Simulation summary

Compound & Symmetry & Case & Functional & Remark & Result & expt. \\
\hline
ThCr2Si2-type Ir2GdSi2 & - & under biaxial strain of +2% in the (001) plane, other dimensions fixed & HSE06 hybrid DFT & - & net spin moment 0.00 μB per atom & - \\
ordered Sr0.5Ca1.5N2H & P1 & - & BEEF-vdW & - & E_form -0.59 eV per atom & - \\
MoSnS4 & R3m & - & r2SCAN+D3(BJ) & - & volume per atom 20.1 Å3/atom & - \\
ordered Hf2.5Zr0.5Rh2Cu & I4/mmm & - & DFT (PBEsol) & - & bulk modulus B0 173 GPa & - \\
ScTa3Nb4 & P4/mmm & - & PET-OMat-S (machine-learned potential) & - & lowest zone-center optical phonon frequency (negative if imaginary) 73.37 cm-1 & - \\
Mg2SrO3 & Immm & - & evGW0@PBEsol & - & calculated minimum direct band gap 5.523 eV & - \\
ordered ScOBr0.5I0.5 & P4mm & - & PET-OMat-S+D3(BJ) (machine-learned potential) & - & Voigt–Reuss–Hill shear modulus 19.67 GPa; Young's modulus (Voigt–Reuss–Hill average) 52.41 GPa; C11 165.2 GPa; C12 38.49 GPa; C13 17.91 GPa; C33 56.76 GPa & - \\
AuLuTe2 & R-3m & - & DFT (PBEsol) & - & lowest zone-center optical phonon frequency (negative if imaginary) 39.98 cm-1 & - \\
PdAuCa2 & Fm-3m & - & HSEsol & without LO-TO splitting & highest phonon wavenumber at q = 0 (without LO–TO splitting) 215 cm-1 & - \\
lithium thiogallate (LiGaS2) & P-4m2 & - & PBE0 & - & calculated band gap 4.13 eV & LiGaS2 (Pna21): band gap 4.15 eV \\
Ga2AlBN4 & P-42m & -0.75% biaxial strain in the (001) plane & PBEsol+D3 & - & energy relative to the unstrained structure 1.381 meV atom⁻¹; ⟨σ∥⟩ (tension positive) -2.669 GPa & - \\
Zn4Mg2Se5Te & P3m1 & - & evGW0@r2SCAN & - & calculated minimum direct band gap 2.185 eV & - \\